First-principles data

formula; space group; system; method; γ_surf [J m-2]
scandium aluminate; Pnma, orthorhombic; (100) slab; r2SCAN; 0.7